First-principles data

When Li4TeO5 (P-1) (under biaxial strain of -1.5% in the (010) plane) is calculated with PBEsol, the calculated band gap is 2.9 eV.
We ran PBEsol on MgCa3LiB3N6 (R-3m) (under biaxial strain of +2.4% in the (0001) plane) and found that its lowest optical phonon at the zone centre (negative if imaginary) is 104.9 cm⁻¹, its mean electronic relative permittivity is 4.556, its long-wavelength refractive index (mean over directions) is 2.135 and its birefringence (extraordinary less ordinary index) is -0.035.